wurtzite-structure Al₀.₈₃Sc₀.₁₇N with 8.33% of its cation sites occupied by Y (unstressed, disorder represented by a single Al₃₆Sc₈Y₄N₄₈ quasirandom cell) was studied in LDA, where its longitudinal sound velocity v_33^D equals 8.84 km/s.
Within r2SCAN, Ar trapped at a vacancy of Sc in Al3Sc in Pm-3m (Ar next to 12 Al) (remark: not checked against measurements; the small cell strains the interstitial, raising its energy) is found to have a ZPE-uncorrected E_bind(Ar_i–vacancy) with attraction taken as positive of 3.92 eV and an E_b of interstitial Ar to the vacancy (with ZPE, E_b > 0 for attraction) of 3.90 eV.
Bis(ethylcyclopentadienyl)ruthenium adsorbed on a full inhibitor layer of trimethoxy(propyl)silane (bound by Si(nPr)(OMe)3 → SiC5H13O2* + CH3O*; 1.7 per nm²), less one molecule per cell, on bare TiN(100) (1.78 nm² cell) was studied in transition-state theory on optB88-vdW//r2SCAN+rVV10 (remark: not checked against measurements; its electronic state is in doubt; with estimated vibrations), where its Arrhenius activation energy of molecular desorption at 250 °C equals 1.05 eV, its lg(k_des/s⁻¹), molecular desorption, T = 150 °C equals 5.7, its lg(k_des/s⁻¹), molecular desorption, T = 250 °C equals 8.1 and its lg(k_des/s⁻¹), molecular desorption, T = 350 °C equals 9.7.
the gas-phase reaction Hf(NEtMe)4 → HfH(NEtMe)3 + MeN=CHMe was studied in PBE0-D3(BJ) (remark: not checked against measurements), where its ΔH_298K for the reaction equals 172.9 kJ/mol and its reaction entropy at a temperature of 298 K and a pressure of 1 bar equals 179 J/(mol K).
GaN in the P63mc structure containing 6.1×10²⁰ tellurium impurities per cubic centimeter on 1.39% of the nitrogen lattice positions (periodic dopants in charge state q = 0, undoped lattice parameters from r2SCAN, w/o SOC) was studied in r2SCAN (remark: not checked against measurements), where its Fermi level relative to the conduction band minimum of the undoped host at the same electron concentration with a jellium background equals 0.970 eV.
Within transition-state theory on HSE06-D3(BJ)//r2SCAN+rVV10, the reaction O-H* + GaMe3 → O-GaMe2* + CH4 (GaMe3 = trimethylgallium) on amorphous Al2O3 with 7.2 OH per nm² (1.11 nm² cell, gas at 10 Pa) (remark: r2SCAN+rVV10 missed its lab check on sticking probabilities; one patch of a glass that a learned potential made; the slab has a lower form) is found to have a log10 of the backward rate constant (s⁻¹) at 250 °C of -4.7 and a base-10 logarithm of the reactive sticking coefficient, 250 °C of 0.0.
the gas-phase dissociative electron attachment e⁻ + GaH2(OEt) → GaH2 + OEt⁻ was studied in r2SCAN-D4//ωB97X-D3(BJ) (remark: not checked against measurements), where its thermochemical reaction threshold ΔE(0 K) equals 2.28 eV.
Mn-doped 2H-WS₂ monolayer (free-standing) with Mn replacing W and a neighbouring adsorbed H atom was studied in rev-vdW-DF2 (remark: its spin or shape changed in this method; such values missed their lab check), where its (0/+1) thermodynamic transition level above the valence band edge equals 0.48 eV, its (0/+1) thermodynamic transition level below the conduction band edge equals 1.38 eV and its (+1/0) transition level referenced to vacuum equals -5.45 eV.
the gas-phase reaction Cu(nacnac)(N2) → Cu(nacnac) + N2 (nacnac: N,N'-dimethyl-2,4-pentanediiminato) was studied in r2SCAN-D4//PBE0-D3(BJ) (remark: this method missed its lab check), where its bond dissociation energy at 298 K (as an enthalpy) equals 93.1 kJ/mol.
F_O in amorphous In-Ga-Zn-O (In:Ga:Zn = 4:1:1) (O site with Ga–O = 1.82 Å and In–O = 2.11, 2.17 Å before defect formation, E_F = E_CBM, chemical potentials from ½F₂ and ½O₂) was studied in DD-PBE0 (remark: a learned potential made the glass; not checked against measurements; one site in one model), where its E_form, charge state +1 equals -1.00 eV and its E_form, charge state -1 equals 1.35 eV.
Within CCSD(T)//ωB97X-D3(BJ), the removal of one bromine atom from an isolated AlBr₂I molecule to leave AlBrI (remark: not checked against measurements) is found to have a D_0 of 4.16 eV.
Cd on Si's site in 3C-SiC in F-43m (charge +1, 3 unpaired electrons, no free-carrier scattering, 1e20 defects/cm³) was studied in r2SCAN + T-matrix and Boltzmann transport (remark: this method missed its lab check on dopants that give free carriers; the defect's scattering is probably a little low; leaves out scattering by the defect's spin or reorientation; may not be converged in the phonon mesh), where its lattice thermal conductivity suppression (1 − κ_L/κ_L,0) at 300 K equals 61 % and its increase in inverse thermal conductivity at 300 K equals 3.2 m K/kW.
Within ωB97M-V/SMD//B3LYP-D4, attack of H₂O₂ on the oxidized titanium nitride surface model Ti(OH)₃-NH₂ in water that cleaves Ti–N and leaves O–O intact (1 M etchant, 3 more waters treated explicitly, bond from the metal to the incoming group forms first) (remark: this method missed its lab check; the metal has fewer neighbors than in many solids, so may react far more easily than its film; the metal may hold too few waters; ωB97M-V's barriers on metals are below measured ones) is found to have a Gibbs free energy of activation ΔG‡ at 25 °C for the greatest climb from the reactants or any previously reached minimum of 53.4 kJ/mol and a log10 of the pseudo-first-order Eyring rate constant per bond in s⁻¹ at 25 °C and 1 mol/L etchant of 3.4.
Within B2GP-PLYP-D3(BJ)//ωB97X-D3(BJ), the gas-phase dissociative electron attachment e⁻ + Ca(allyl) → Ca + allyl⁻ (remark: not checked against measurements) is found to have a thermochemical reaction threshold ΔE(0 K) of 1.00 eV.
Within rev-vdW-DF2, HiPr-amd adsorbed on Al/Ni-terminated NiAl(110) (HiPr-amd: N,N'-diisopropylacetamidine) (remark: this method missed its lab check) is found to have a ΔE_ads (negative for stable adsorption) of -1.40 eV and a ΔE_form with CH₄, NH₃ and H₂ gases as the energy reference of 5.29 eV.
Within ωB97M-V//ωB97X-D3(BJ), the gas-phase dissociation Rh(CNMe)⁺ → Rh⁺ + CNMe (CNMe: methyl isocyanide) (remark: not checked against measurements; unsure, as CCSD(T) disagrees; an atom's spin-orbit lowering may be too small) is found to have a dissociation energy (T = 0 K) of 2.81 eV.
An oxygen divacancy (V_O–V_O) in beta-Ga₂O₃ in C2/m (O sites: CN = 3 to Ga, d_avg = 1.91 Å, and CN = 3 to Ga, d_avg = 1.87 Å, M = 1 μB (q = +1), 0 μB (q = 0), metastable at q = 0) was studied in r2SCAN (remark: one charge is never the lowest (negative U); the host also self-traps holes; such energies were too low in their lab check), where its vertical luminescence energy for valence-band hole capture, initial defect charge 0 equals 1.29 eV.
Within r2SCAN, Ti-vacancy-assisted migration of Ti-site Ge in C54-TiSi₂ (path: the lowest for long-range travel along one line) (remark: a rival form or path lies close; not checked against measurements) is found to have a lowest principal value of the elastic dipole difference, saddle point minus orientation-averaged ground state (positive = expansive) of 6.9 eV, a ΔP_2 (ΔP_1 ≤ ΔP_2 ≤ ΔP_3), principal values of the saddle-point elastic dipole minus the orientation-averaged ground-state dipole, positive = expansive of 13.5 eV and a max. principal value of the migration dipole tensor, transition state minus orientational average of the ground state (> 0 for expansion) of 18.5 eV.
Within optB88-vdW//rev-vdW-DF2, a (011) slab of orthorhombic platinum silicide PtSi in Pnma (outer planes as cut: Pt2/Si2/Si2/Pt2 at depths of 0.0/0.9/1.9/2.7 Å, axes: 5.7 × 3.6 × 6.0 Å) (remark: not checked against measurements) is found to have a surface energy γ of 1.75 J/m^2.
a bilayer of α-In2Se3 (fourfold side down) on α-In2Se3 (fourfold side up) in AcBbA BcCaB stacking (sites lettered from the bottom, anions in capitals) was studied in LDA (remark: not checked against measurements; a layer's own planes slip at some shifts, so it may keep its form only by symmetry), where its vertical separation between the closest atomic planes of neighboring layers equals 2.892 Å, its electrostatic potential offset between vacuum plateaus (top minus bottom) equals -13.7 mV, its frequency of the shearing vibration between rigid layers equals 13.0 1/cm, its rigid-layer LBM frequency equals 22.4 1/cm and its mean on-site electrostatic potential of the top layer with respect to that of the bottom layer equals -15.4 mV.
Within r2SCAN molecular dynamics, a knocked-on silicon atom in cubic Si in Fd3̄m (E_PKA = 11.9 eV, one run, T = 0 K, 144 atoms, CN = 4 (Si), initial velocity along [-0.33 -0.95 -1], 49° off the PKA→bonded neighbor vector, impact parameter b = 0.9 Å to Si 3.7 Å ahead) is found to have a time of maximum E_pot of 100.2 fs, a distance of the primary knock-on atom (PKA) from its initial position when the potential energy is highest of 3.86 Å and a minimum Si–Si distance reached in the cell of 1.96 Å.
Si substituting for Al next to Si substituting for Al (Si_Al–Si_Al) in aluminum nitride AlN (most favourable atomic arrangement for each defect charge) was studied in r2SCAN (remark: not checked against measurements), where its P_min (q = 0), lowest principal value of the elastic dipole tensor P_ij (P > 0 for expansion) equals -4.6 eV, its median of the three elastic dipole tensor eigenvalues for the defect with charge 0 (positive when the crystal tends to expand) equals -0.5 eV and its highest principal component of the elastic dipole tensor, P_max (charge state 0, positive for expansion of the host) equals 7.9 eV.
Within rev-vdW-DF2, cyclohexa-1,3-diene on the Ru(101̄1) surface (0.93 nm² cell, chd: 1,3-cyclohexadiene) is found to have a φ (coverage 2.2 nm⁻²) of 3.80 eV, a Bader net charge per adsorbed species (mean) at 2.2/nm² of -0.45 e, a φ (coverage 3.2 nm⁻²) of 3.73 eV and a Bader net charge per adsorbed species (mean) at 3.2/nm² of -0.50 e.
Within LAK on r2SCAN geometries, a Ga atom (bonded to 4 O; 2.65 Å from the defect) at interstitial H (charge -1; as H on metal; nearest metals In at 1.9 Å, In at 2.0 Å, Ga at 2.6 Å, Ga at 3.1 Å and In at 3.1 Å) in a-In–Ga–Zn–O with cation ratio In:Ga:Zn = 2:2:1 (remark: such values missed their lab check; a learned potential made the glass; usually not the lowest form at this charge) is found to have a ⁷¹Ga quadrupolar coupling constant C_Q of -16.6 MHz.